At the r2SCAN ΔSCF level, a hydroxyl's O at interstitial H (charge -1; with two electrons trapped on metals) in amorphous ternary oxide containing gallium and zinc in a mole ratio of 5 to 1 (remark: a learned potential made the glass; without the cell's charged background, about 0.2 eV higher per unit of positive charge; some sites may ionize in a larger cell; some sites aren't minima in HSE06; most sites include a lasting rearrangement of the glass) shows an O 1s BE shift vs. the defect-free film's O mean (average of 36 sites) of 0.78 eV, an O 1s chemical shift with respect to the average O 1s binding energy in the defect-free film, lowest of 36 sites of -0.14 eV, an O 1s core-level binding energy shift relative to the O average in the defect-free film (maximum over 36 sites) of 1.69 eV, a mean O 1s binding energy of the 20 sites bound to 2 Ga minus that of all O atoms in the defect-free film of 0.84 eV, a ΔBE(O 1s) vs. the defect-free film's O mean, avg. of the 6 sites bonded to 2 Ga + 1 Zn of 0.66 eV and a ΔBE(O 1s) vs. the defect-free film's O mean, avg. of the 7 sites bonded to 1 Ga + 1 Zn of 0.55 eV. At the r2SCAN ΔSCF level, an O atom (of a hydroxyl; neighbours Zn at 1.99 Å (which has 4 O), In at 2.30 Å (6 O), In at 2.46 Å (6 O); H at 0.983 Å; 0.98 Å from the defect) at interstitial H (charge +1; as a hydroxyl; nearest metals Zn at 2.4 Å, Zn at 2.6 Å, In at 2.7 Å, In at 2.9 Å and In at 2.9 Å) in amorphous In-Zn oxide (In:Zn = 2:1) (remark: a learned potential made the glass; without the cell's charged background, about 0.2 eV higher per unit of positive charge) shows an O 1s XPS binding energy shift vs. the mean over O atoms in the defect-free film of 1.82 eV. At the HSE06 ΔSCF on r2SCAN geometries level, an O atom (neighbours Zn at 1.96 Å (which has 4 O), In at 2.09 Å (5 O), In at 2.11 Å (7 O); 2.72 Å from the defect) at interstitial H (charge -1; as H on metal; nearest metals In at 1.8 Å, In at 1.9 Å, Zn at 2.7 Å, Zn at 3.0 Å and In at 3.2 Å) in amorphous In-Ga-Zn-O (In:Ga:Zn = 2:1:1) (remark: not checked against measurements; a learned potential made the glass; usually not the lowest form at this charge; without the cell's charged background, about 0.2 eV higher per unit of positive charge) shows an O 1s XPS binding energy shift vs. the mean over O atoms in the defect-free film of -1.01 eV. At the HSE06 ΔSCF on r2SCAN geometries level, a hydroxyl's O at interstitial H (charge +1) in amorphous In-Ga-Zn oxide (In:Ga:Zn = 2:3:1) (remark: a learned potential made the glass; without the cell's charged background, about 0.2 eV higher per unit of positive charge; some sites aren't minima in HSE06; some sites include a lasting rearrangement of the glass) shows a ΔBE(O 1s) vs. the defect-free film's O mean, avg. of the 9 sites bonded to 1 In + 1 Ga of 1.36 eV, a ΔBE(O 1s) vs. the defect-free film's O mean, avg. of the 3 sites bonded to 1 In + 2 Ga of 1.57 eV and an O 1s core-level shift (CLS) averaged over the 4 sites with 1 In, 1 Ga and 1 Zn as bonded neighbours, referenced to the mean O binding energy in the defect-free film of 1.30 eV. According to HSE06 ΔSCF on r2SCAN geometries, a hydroxyl's O at interstitial H (charge -1; with two electrons trapped on metals) in melt-quenched amorphous InGaZnO4 (quench rate 270 K/ps) (remark: a learned potential made the glass; without the cell's charged background, about 0.2 eV higher per unit of positive charge; some sites may ionize in a larger cell; some sites aren't minima in HSE06; most sites include a lasting rearrangement of the glass; most sites are probably less stable than at charge +1) has an O 1s BE shift vs. the defect-free film's O mean (average of 34 sites) of 1.15 eV, an O 1s chemical shift with respect to the average O 1s binding energy in the defect-free film, lowest of 34 sites of -0.04 eV, an O 1s core-level binding energy shift relative to the O average in the defect-free film (maximum over 34 sites) of 2.14 eV and a ΔBE(O 1s) vs. the defect-free film's O mean, avg. of the 6 sites bonded to 2 In + 1 Zn of 0.93 eV. According to HSE06 ΔSCF on r2SCAN geometries, an O atom (of a hydroxyl; neighbours Zn at 2.00 Å (which has 5 O), Zn at 2.03 Å (4 O), Zn at 2.04 Å (3 O); H at 0.996 Å; 1.0 Å from the defect) at interstitial H (charge -1; as a hydroxyl; nearest metals Zn at 2.2 Å, Ga at 2.5 Å, Zn at 2.5 Å, Zn at 2.7 Å and Ga at 3.0 Å) in amorphous ternary oxide containing gallium and zinc in a mole ratio of 1 to 1 (remark: a learned potential made the glass; metals trap two of the electrons; without the cell's charged background, about 0.2 eV higher per unit of positive charge) has an O 1s XPS binding energy shift vs. the mean over O atoms in the defect-free film of -0.01 eV. At the r2SCAN ΔSCF on r2SCAN+rVV10 geometries level, an O atom (in HO2; bonded to O, and to Si of the surface) of reacted O3 (split into OH (with H from the slab, on Si) and HO2 (with H from the slab, on Si)) on α-cristobalite SiO2(101) with 4.9 Si-H per nm² (coverage 0.61 per nm²) (remark: not checked against measurements; other products may be lower; less sure, as electrons probably drifted into a level that the hole pulls down) shows a BE(O 1s) − BE(O 1s, O bonded to O in O3 gas) of -2.92 eV and an O 1s final-state shift with respect to O bound to O in gas-phase O3 of -1.09 eV. According to HSE06 ΔSCF, an O atom (bonded to 2 Si at 1.60 to 1.70 Å with an angle of 155°; 3.1 Å from the defect's centre; 1.0 Å into the amorphous SiO2 from the interface at the Si face (0001) of 4H-SiC) at an O vacancy with added F (charge -1; 0.8 Å into the amorphous SiO2 from the interface at the Si face (0001) of 4H-SiC) in a stack of SiO2 on 4H-SiC(0001) and (000-1) (remark: atoms' shifts narrowly missed their lab check; one small model of the interface; the passivant doesn't stay bonded at the defect) has an O 1s chemical shift from the average binding energy in the bulk-like region of the amorphous SiO2 in the absence of the defect of -1.74 eV. At the r2SCAN ΔSCF on r2SCAN+rVV10 geometries level, an O atom (bonded to H and C, and to Al of the surface) of intact adsorbed MeOH on bare a-Al2O3 surface (areal coverage of 0.90 per square nanometer) (remark: not checked against measurements; one small patch, and a learned potential made the glass; at best metastable, as a reacted form is lower) shows an O 1s BE shift from O bonded to H and C in methanol vapor of 1.94 eV, an initial-state part of the O 1s shift (relative to O bonded to H and C in gaseous MeOH) of 3.45 eV and a final-state (screening) part of the O 1s shift (relative to O bonded to H and C in gaseous MeOH) of -1.51 eV. At the HSE06 ΔSCF level, an O atom (bonded to 2 Si at 1.66 to 1.67 Å with an angle of 130°; bonded to the added Si; 0.4 Å into the amorphous HfO2 from the SiO2/HfO2 interface nearest the channel's lower face) at Si on Hf's site (charge 0; 1.9 Å into the amorphous HfO2 from the SiO2/HfO2 interface nearest the channel's lower face) in a stack of HfO2/SiO2 on Si(001) (remark: atoms' shifts narrowly missed their lab check; one small model of the interface; includes a wider rearrangement of the stack) shows an O 1s binding energy shift with respect to the same atom without the defect of 1.43 eV.